the process H2O2 + InCl2(NH2)(H2O) → InCl2(ONH2)(H2O) + H2O in the aqueous phase (purely implicit solvation in pure water, undissociated molecules at 1 M) was studied in LC-ωPBE-D3(BJ)/SMD//B3LYP-D4 (remark: checked against only a few measurements), where its Gibbs free energy of reaction at 25 °C equals -70.3 kJ mol⁻¹.
polar orthorhombic (Pca21) ZrO2 with La on 12.5% of the cation sites and Ta on 12.5% of the cation sites (fully relaxed, one Zr24La4Ta4O64 SQS, uniform switching through the tetragonal P4_2/nmc structure) was studied in PBEsol (remark: not checked against measurements; the polar phase is strongly distorted), where its ΔE_sw (switching barrier) equals 13.1 meV per formula unit, its ΔE between final and initial polarization states, E_final − E_initial, with dopants kept on their original sites equals -2.8 meV per formula unit and its ferroelectric polarization P_s along c, half of the total reversal 2P_s equals 38.3 μC cm⁻².